DFT results

We ran r2SCAN-D4//ωB97X-D3(BJ) on the removal of one chlorine atom from an isolated AsF2Cl molecule to leave AsF2 (remark: not checked against measurements) and found that its bond dissociation energy at 0 K is 3.53 eV.

We ran B2GP-PLYP-D3(BJ)//ωB97X-D3(BJ) on the dissociation of gaseous TiCl(OH)2 into TiCl(OH) and OH (remark: not checked against measurements) and found that its bond dissociation energy at 0 K is 5.03 eV.

We ran PBE0-D3(BJ)//ωB97X-D3(BJ) on the gas-phase dissociation TiCl3(acac) → TiCl2(acac) + Cl (acac: acetylacetonato) (remark: not checked against measurements) and found that its bond dissociation energy at 0 K is 2.98 eV.

When the gas-phase dissociation LaCl2(OMe) → LaCl(OMe) + Cl is calculated with CCSD(T)//ωB97X-D3(BJ) (remark: not checked against measurements), the bond dissociation energy at 0 K is 5.27 eV.